A neutral vacant Y site (Va_Y) (14-fold site) in Y4AuAl3 (space group P4/mmm) (relative to the pure elements, supercell of 32 atoms) was studied in mBEEF (remark: doubtful: it includes the strain energy of another functional's geometry), where its formation energy E_f equals 1.57 eV.

Substitutional Ga on the Si site (Ga_Si) in Y2Fe2CSi2 (space group C2/m) (on 1 of 8 sublattice sites) was studied in SG4, where its DOS within ~0.4 eV of EF equals 0.483 states/eV per atom.

Within DFT (PBEsol), Y2ZrP3 (space group I4/mmm) is found to have a DOS within ~0.2 eV of EF of 0.260 states/eV per atom, a Voigt–Reuss–Hill shear modulus of 71.86 GPa, a VRH Young's modulus of 176.6 GPa, a single-crystal elastic constant C11 of 197.1 GPa, a single-crystal elastic constant C12 of 97.76 GPa and a single-crystal elastic constant C13 of 28.54 GPa.

Within DFT (PBEsol), Na3LiRu4O8 (space group C2/m) is found to have a DOS within ~0.4 eV of EF of 0.543 states/eV per atom and a ΔH_mix relative to LiRuO2 (Pnnm) and NaRuO2 (Pnnm) of 3.080 meV atom⁻¹.

Within DFT (PBEsol), a neutral At interstitial in Tl3OAt (space group P63/mmc) (30-atom cell, from the pure elements) is found to have a formation energy E_f of 1.96 eV.

Within WC, the (010) surface of BaCuBiTe3 (space group P21/m) (4.4 Å film) is found to have an ionisation energy of 4.27 eV.

Within PET-OMat-S (machine-learned potential), Au substituting for Cu in NbCo2Cu (space group Fm-3m) (1 in 8) is found to have a substitution energy of 0.23 eV.

Ba2LaRuS3O3 (space group Fmm2) was studied in r2SCAN+D3(BJ)-ATM (remark: doubtful: it includes the strain energy of another functional's geometry), where its ΔH_mix relative to Ba2LaRuO6 (Fm-3m) and Ba2LaRuS6 (Fm-3m) equals 66.59 meV atom⁻¹.

Within HSEsol+SOC, a (010)-oriented Cs2PdTe2 surface (space group Immm) (film thickness 12.3 Å) is found to have a theoretical Eg (direct) of 0.995 eV.

Within r2SCAN+rVV10, a (11-20)-oriented IrNi2Sb6 surface (space group P-31m) (film thickness 13.3 Å) is found to have an E_vac − EF of 4.81 eV.

MgTaRuIr (space group F-43m) was studied in r2SCAN meta-GGA, where its theoretical energy gap between occupied and unoccupied states equals 0.082 eV.

Within r2SCAN meta-GGA, a (10-10)-oriented Mg3Y3Ir2Au surface (space group P-62m) (film thickness 12.7 Å) is found to have a mean distance to the closest neighbouring atom of 2.739 Å, a height difference between the highest and lowest nuclei in the film of 11.49 Å and a minimum distance between any two atoms of 2.601 Å.

Within HSE06 hybrid DFT, a (110)-oriented CoPt4Ni surface (space group P4/mmm) (film thickness 7.7 Å) is found to have an E_vac − EF of 4.98 eV.

Rh7Al3 (space group C2/m) was studied in r2SCAN meta-GGA, where its heat of formation equals -0.62 eV per atom.

A neutral Ti-on-Ba antisite (Ti_Ba) in orthorhombic perovskite BaTiO3 (relative to the pure elements, supercell of 30 atoms) was studied in r2SCAN meta-GGA, where its formation energy E_f equals 3.34 eV.

a (110)-oriented orthorhombic NiGe surface (film thickness 4.3 Å) was studied in r2SCAN meta-GGA, where its E_vac − EF equals 4.90 eV.

a (11-20)-oriented Ge3SeTe2 surface (space group P3m1) (film thickness 4.1 Å) was studied in LAK, where its theoretical bandgap energy equals 0.96 eV.

Fe substituting for Pd in L12 Pd3Sn (space group Pm-3m) (1 in 24) was studied in r2SCAN meta-GGA (remark: doubtful), where its substitution energy equals 1.07 eV.

Substitutional Hg on the In site (Hg_In) (next to 1 As and 5 Sb) in In7As3Sb4 (space group C2/m) (on 1 of 21 sublattice sites) was studied in r2SCAN meta-GGA, where its DOS within ~0.4 eV of EF equals 0.486 states/eV per atom.

Within DFT-LDA, AlB2-type MoB2 is found to have a DOS within ~0.4 eV of EF of 0.471 states/eV per atom.

A (001)-cut slab of SrCuSn2 (thickness ≈ 9 Å, Pb substituted for the outermost Sn) was studied in DFT (PBEsol), where its E_vac − EF equals 3.85 eV.

Within DFT-LDA, Ca2LaYAg2Te6 (space group C2/m) (remark: doubtful: it includes the strain energy of another functional's geometry) is found to have a heat of formation of -1.16 eV per atom.

Within r2SCAN+D3(BJ)-ATM, a neutral Cu-on-Pt antisite (Cu_Pt) (next to 2 Cu and 10 Pt) in Pt3Cu (space group Cmmm) (Pt-rich environment, 32 atoms per supercell) is found to have a formation energy E_f of 0.62 eV.

Within rVV10, a sheet of WMoSSe3 (space group Pmc21) (2 layers) (remark: doubtful) is found to have an ionisation energy of 5.53 eV.

Within r2SCAN meta-GGA, substitutional La on the Sr site (La_Sr) in SrMgPt2Zn (space group I-4m2) (on 1 of 5 sublattice sites) is found to have a DOS within ~0.4 eV of EF of 0.367 states/eV per atom.

A neutral O vacancy in YCu7O12 (space group Im-3) (40-atom cell, from the pure elements) was studied in DFT-LDA (remark: doubtful: it includes the strain energy of another functional's geometry), where its formation energy E_f equals 1.49 eV.

Within DFT (PBEsol), a neutral O vacancy (site 4 of 7) in H2Ti6O13 (space group C2/m) (42-atom cell) is found to have a net spin magnetic moment per cell of 2 Bohr magnetons and a max. atomic spin moment ms of 0.315 Bohr magnetons.

A neutral vacant As site (Va_As) in a sheet of As2Te3 (35 atoms per supercell) was studied in rMS-RPBEl, where its E_vac − EF equals 4.92 eV.

Within DFT (PBEsol), substitutional O on the N site (O_N) in Hf2Zr2CN (space group Cmmm) (on 1 of 4 sublattice sites) is found to have a DOS within ~0.4 eV of EF of 0.528 states/eV per atom.

Within DFT (PBEsol), Fe substituting for Ge in AgGeSiP3 (space group Cm) (16.7% Fe) is found to have a lattice constant a of 12.60 Å, a b of 3.665 Å, a unit-cell edge length c of 5.618 Å, an average nearest-neighbor distance at the 4-coordinate dopant site of 2.128 Å and a volume change per atom of -2.174 %.

Within HSE06 hybrid DFT, substitutional C on the Ge site (C_Ge) (site 2 of 2) in SnGe2Si9 (space group R3) (on 1 of 8 sublattice sites) is found to have a theoretical maximum gap around the Fermi energy of 0.957 eV and a theoretical energy gap between occupied and unoccupied states of 0.957 eV.

TaPt2SSe5 (space group P3m1) was studied in r2SCAN+D3(BJ), where its DOS within ~0.4 eV of EF equals 0.234 states/eV per atom.